Simulation summary

Ti3SiC2 (P63/mmc)
functional: RPBE
remark: not checked against measurements
square of the intraband plasma energy along the a axis: 17.1 eV²
(ħω_p,c)²: 14.7 eV²

glassy phosphosilicate network of composition Si₃₂P₄O₇₄ with 0.125 P atoms per Si, one Ne atom, at one cell's limiting aperture, a ring window of 5 Si, 1 P and 6 O atoms, centered 2.13 Å from the closest atom of the undeformed glass, nearest contact Ne–O 2.40 Å
functional: rev-vdW-DF2 on r2SCAN+rVV10 geometries
remark: not checked against measurements; the glass is a bond-switching model
energy barrier for permeation from the gas phase to the highest saddle point on the most favourable path through the glass: 0.65 eV
diffusion energy barrier ΔE_diff (top of the easiest pathway through the glass, with the lowest-energy site as zero): 0.74 eV